With r2SCAN+rVV10, we obtain for orthorhombic ZnBi₂Cs₂S₅ in Pnma, #62 a V/N of 29.4 Å3/atom.

Calculations on tetragonal LaTlSe₄ in P4/n, #85 with r²SCAN yield a magnetization M of 0.00 μB/atom.